BaIrIn2 in Cmcm (r2SCAN-relaxed structure, a < c < b) was studied in r2SCAN + spin-orbit coupling + Boltzmann transport with a constant mean free path (remark: not checked against measurements), where its orbital magnetoresistance with the field perpendicular to the current (three-axis average, field × mean free path = 100 T nm) equals 2.5 %, its orbital magnetoresistance with the field perpendicular to the current (three-axis average, field × mean free path = 1000 T nm) equals 66 %, its longitudinal orbital MR ratio [ρ(B) − ρ(0)]/ρ(0) at Bℓ = 100 T nm, three-axis mean equals 0.86 % and its longitudinal orbital MR ratio [ρ(B) − ρ(0)]/ρ(0) at Bℓ = 1000 T nm, three-axis mean equals 15 %. Within r2SCAN+rVV10, substitutional yttrium at the Hf site in the 180° polarization domain wall lying on (010) in Pca2_1 Hf0.5Zr0.5O2 (tetragonal motif maintained, polar layers lined up, layer-by-layer cation alternation along the c axis, -1 charge state, defect at x = 0, y = 0, z = 0 of the nonpolar parent cell, 1 defect per 53 Å² of domain wall) (remark: not checked against measurements; the wall is held partway through a step, so it depends on the defects' spacing; uncorrected for its images' field, which can attract the wall) is found to have an E_bind (defect–wall, positive when attractive) of 0.111 eV. An O atom (neighbours In at 2.15 Å (which has 5 O), In at 2.18 Å (5 O), Zn at 2.20 Å (5 O), In at 2.34 Å (6 O); 6.32 Å from the defect) at an O vacancy holding one H (charge 0; as H on metal; the missing O was bonded to 3 In and 1 Zn; nearest metals Zn at 1.6 Å, In at 2.1 Å, In at 2.2 Å, In at 3.6 Å and In at 3.6 Å) in non-crystalline In–Ga–Zn oxide with [In]:[Ga]:[Zn] = 4:1:1 was studied in r2SCAN (remark: a learned potential made the glass; this form is never the stable one in HSE06), where its spin-up minus spin-down s-electron count in the atomic PAW sphere equals 0.006 electrons and its p-orbital spin population in the atom's PAW sphere equals 0.088 electrons. the gas-phase dissociative electron attachment e⁻ + Ru(PMe3) → Ru⁻ + PMe3 was studied in PBE0-D3(BJ)//ωB97X-D3(BJ) (remark: not checked against measurements; an atom's spin-orbit lowering may be too small), where its 0 K thermochemical threshold energy equals 0.70 eV. Within r2SCAN, an In atom (bonded to 5 O; 3.68 Å from the defect) at an O vacancy holding one H (charge -1; as H on metal; the missing O was bonded to 1 In and 2 Ga; nearest metals Ga at 1.9 Å, Ga at 2.1 Å, In at 2.2 Å, In at 3.5 Å and Ga at 3.7 Å) in amorphous InGaO_x (In/Ga = 1/1) (remark: not checked against measurements; a learned potential made the glass; metals trap two of the electrons, and in HSE06 such forms are almost never as stable as charge +1; without the cell's charged background, about 0.2 eV higher per unit of positive charge; with the core hole its sign may differ) is found to have an In 1s binding energy shift in the initial-state approximation, relative to the In mean in the pristine film of 0.11 eV and an In 1s binding energy shift without final-state effects, relative to the same atom in the absence of the defect of -0.23 eV. The reaction B2H6(g) → BH3* + BH3(g) (dissociative adsorption) at the two atoms of one dimer (bare Si and bare Si) on otherwise H-covered Si(001)-2×1, with one Sb atom just under the site (2.36 nm² cell) was studied in rev-vdW-DF2//r2SCAN+rVV10 (remark: not checked against measurements), where its energy of adsorption before reaction, with negative values for bound states equals -0.25 eV and its E_rxn (separated products vs. separated reactants) equals 0.90 eV. the gas-phase dissociation Me2CO → CH3C(O)CH2 + H (parent molecule: acetone) was studied in r2SCAN-D4//ωB97X-D3(BJ) (remark: not checked against measurements), where its bond dissociation energy at 0 K equals 3.86 eV. Within ωB97M-V//ωB97X-D3(BJ), the gas-phase dissociation Ta(tBu)Cl4⁻ → TaCl4 + tBu⁻ (remark: not checked against measurements) is found to have a dissociation energy D_0 of 4.32 eV. A nearest-neighbor B_Mg–B_Mg pair in MgO (ground-state configuration in each charge state) was studied in HSE06 (remark: not checked against measurements), where its P_min (q = 0), lowest principal value of the elastic dipole tensor Pij (P > 0 for expansion) equals -8.1 eV, its intermediate eigenvalue of the elastic dipole tensor in charge state 0 (positive for lattice expansion) equals -3.0 eV and its largest principal value of the elastic dipole tensor in charge state 0 (positive for lattice expansion) equals 20.3 eV. An O atom (bonded to 1 In, 1 Ga and 1 Zn at 1.81 to 2.18 Å) in non-crystalline In–Ga–Zn oxide with [In]:[Ga]:[Zn] = 4:2:3 (sample 2, generated by quenching, no defect introduced) was studied in r2SCAN with semicore states (remark: such values missed their lab check; a learned potential made the glass), where its oxygen-17 quadrupolar coupling C_Q equals 4.02 MHz. gaseous BMe2(SiCl3) was studied in PBE0-D3(BJ), where its B-C internuclear separation (center-ligand) equals 1.553 Å, its B-Si internuclear separation (center-ligand) equals 2.021 Å, its partial charge on the central B from IAO population analysis equals 0.11 e and its Bader charge of the central B atom equals 0.92 e. Within RPBE, graphite (C) in P6_3/mmc is found to have a relaxed volume difference with respect to the rev-vdW-DF2 value of 48.3 %. Within r2SCAN+rVV10, Ni_Mo in 3R-MoS2 is found to have a N_unpaired (q = +1) of 1, a N_unpaired (q = 0) of 2, a Ni local moment for q = +1 (PAW sphere) of 0.08 μB and a Ni local moment for q = 0 (PAW sphere) of 0.11 μB. Within ωB97M-V//ωB97X-D3(BJ), gaseous IrOCl2 (name: dichlorooxoiridium) (remark: not checked against measurements; includes a large, rough spin-orbit shift) is found to have a VEA of 2.62 eV. Within optB88-vdW//rev-vdW-DF2, CH3OH adsorbed on Ru(0001) precovered with 1.9 (Cp) per nm² (1.59 nm² cell) (remark: the same calculation in rev-vdW-DF2 missed its lab check on clean surfaces) is found to have an adsorption energy E_ads (negative = bound) of -0.62 eV. D022 Al3Ti in I4/mmm (D022 structure) was studied in r2SCAN (remark: not checked against measurements), where its total Fermi surface area, summed over both spins equals 21.4 Å⁻², its average Fermi velocity equals 5.70 ×10⁵ m/s and its N(EF) equals 0.394 states/(eV atom). Within PBEsol, the band of the wag of SiH2 bonded to two Si (mixed with the bend of SiH bonded to Cl and two Si; one mode per cell) at the reacting site before the step Cl* + H* → HCl(g) (with one atom from each of two neighbouring top atoms that aren't dimerised (SiH-Cl and SiH-H); each site atom also has an outer H) on otherwise H-covered Si(001)-2×1 (2.4 nm² cell) (remark: not checked against measurements; rough, from few k-points) is found to have an in-plane IR intensity per cell (x + y) of 1300 km/mol. a N3≡Ga• dangling bond near the SiO2/GaN(1-100) interface (z = 0.7 Å into GaN, with z = 0 at interface 2) was studied in r2SCAN (remark: one site in one model; the same calculation in HSE06 failed its lab check on Si and SiC), where its defect effective U parameter centered on charge state 0 equals 0.92 eV. the gas-phase dissociative ionization e⁻ + TaCl4(dmp) → TaCl4⁺ + dmp + 2 e⁻ (dmp: 3-dimethylaminopropyl) was studied in r2SCAN-D4//ωB97X-D3(BJ) (remark: not checked against measurements), where its 0 K thermochemical threshold energy equals 10.04 eV. Within PBE0-D3(BJ) on r2SCAN+rVV10 geometries, the reaction Si-O + HBr → Si-Br + H-O of one molecule with one Si-O bond in methyl-terminated OSG (SiCOH) with Me/Si = 1.0 (Si22C22O33H66 cell) (at one 1.64 Å bond picked for a low transition state, with the attacked Si bonded to O at 1.62, O at 1.64, O at 1.65 and C at 1.84 Å, and the leaving O to 2 Si at an angle of 127° to the bond) (remark: barely checked against measurements; the glass is a bond-switching model; probably about 0.2 eV too low, to judge by coupled cluster on molecules) is found to have an E(TS) − E(free molecule) − E(empty glass) of 0.72 eV and an Ea (from the molecule's lowest state next to the bond) of 1.23 eV. Within BEEF-vdW on rev-vdW-DF2 geometries, an ordered monolayer of the silanetriol C12H28O3Si (O-H* + R-Si(OH)3 → O-Si(OH)2R* + H2O, R = dodecyl) on β-Si3N4(0001) (6.0 OH/nm², 6.0 NH/nm²) (4 molecules per square nanometre, with 2 in the computational cell) (remark: not checked against measurements; the silanes aren't cross-linked) is found to have a ΔE_rxn per molecule (vs uncoated surface + gas, negative if favourable) of -0.87 eV. Within LDA, Ca-Zr co-doped wurtzite Al0.75Sc0.25N with 8.33% Ca and 8.33% Zr on the cation sites (unstressed, disorder represented by a single Al28Sc12Zr4Ca4N48 quasirandom cell) is found to have an ε⊥(0) relative to c at fixed strain of 10.51 and a static dielectric tensor component ε33 at fixed strain of 15.85. Within ωB97M-V without VV10//ωB97X-D3(BJ), gaseous Y(NH2) (name: amidoyttrium) (remark: not checked against measurements) is found to have an isotropic static electronic polarizability of 20.8 Å³. Bis(cyclopentadienyl)dihydridomolybdenum adsorbed on a full inhibitor layer of aniline (bound by aniline → C6H6N* + ½ H2; 4.5 per nm²), less one molecule per cell, on bare TiN(100) surface (in-plane cell area 1.78 nm², pressure of the gas 10 Pa) was studied in transition-state theory on rev-vdW-DF2//r2SCAN+rVV10 (remark: not checked against measurements; with estimated vibrations), where its log10 of the equilibrium fractional coverage of the molecular (non-dissociated) precursor state at 250 °C, ignoring its reactions equals -10.2. dissociation of adsorbed SiCl2CH3 into SiClCH3* and Cl* on Si-terminated CoSi2(111) was studied in optB88-vdW//rev-vdW-DF2 (remark: not checked against measurements), where its surface reaction energy ΔE, each adsorbate in its own cell equals 0.09 eV. Within HSE06//r2SCAN+rVV10, the removal of one surface atom as H2O(g) on rearranged form of amorphous HfO2 with F, after adsorbing 3.3 HF per nm² (1.20 nm² cell) (remark: not checked against measurements; a rebuilt layer, which a real surface needn't reach; an upper bound; one patch of a glass that a learned potential made) is found to have a lowest-energy removal cost among the sites examined, any ligands taken off the surface of 1.26 eV. heavily zirconium-doped SnO2 (P42/mnm) with 2.08% tin-site substitution (5.7×10²⁰ cm⁻³) (non-SOC calculation, ordered array of neutral impurities, host at its undoped r2SCAN lattice constants) was studied in TASK on r2SCAN geometries (remark: not checked against measurements), where its number of free charge carriers in the host bands per impurity atom equals 0.00. A surface O atom (bonded to H and 2 Al, and to Al of the adsorbate; donating an H bond to O; 0.2 Å above the adsorbate-free surface's top heavy atom) beside the adsorbed product of the step O-SiMe3* + Al2Me6 → O-Al2Me5* + SiMe4 (earlier: SiMe3(NMe2) binds at O-H and loses NMe2 as HNMe2) on hydroxyl-terminated α-Al2O3(0001) at a bridging OH coverage of 15.3 nm⁻² (0.73 nm⁻² coverage) was studied in r2SCAN on r2SCAN+rVV10 geometries (remark: the product may have lower forms), where its ground-state Bader charge of O equals -1.56 e and its Bader charge of O with the core hole (hole charge included) equals -0.95 e. the boundary in a bicrystal of MnP-type NiSi twinned on (113) was studied in r2SCAN + Landauer transport (remark: this method missed its lab check on pure metals' clean boundaries), where its AR equals 2.15 fΩ m², its electron reflection coefficient R (mean) equals 54.9 % and its Landauer conductance per unit area equals 0.2554 ×10¹⁵ S/m². Within r2SCAN+rVV10//rev-vdW-DF2, the reaction Rh(C2H4)2* → Rh(C2H4)* + C2H4* on Rh(111) (remark: this method puts whole depositions too far uphill; the slab's lower magnetic state isn't used) is found to have a surface reaction energy ΔE, each adsorbate in its own cell of -0.08 eV. the Rh(111)/Pca2_1-HfO2(111)/Rh(111) junction in short circuit (thickness 6 cation planes, fcc-Rh strained in plane to the ferroelectric, atomically sharp interfaces, monodomain, polarization with respect to the cubic fluorite phase) was studied in LDA on r2SCAN+rVV10 geometries (remark: the same calculation in HSE06 missed its lab check), where its electron barrier Φe at the interface with negative bound polarization charge equals 1.98 eV, its electron Schottky barrier height with polarization pointing toward the interface equals 2.06 eV, its depth of the valence-band maximum below the electrode Fermi level (P away from the interface) equals 2.30 eV and its hole injection barrier at the electrode to which the polarization points equals 2.22 eV. V_O point defect at the 180° DW on (100) in o-Hf0.5Zr0.5O2 (Pca2_1) (wall retaining the tetragonal pattern and polar-layer alignment, layer-by-layer cation order along [001], q = 0, defect at reduced coordinates (0.25, 0.25, 0.25) of the nonpolar parent structure, 4-fold oxygen site, 51 Å² of wall per defect) was studied in r2SCAN on r2SCAN+rVV10 geometries (remark: not checked against measurements; the fixed cell favours places midway through a step), where its E_bind (defect–wall, positive when attractive) equals 0.008 eV.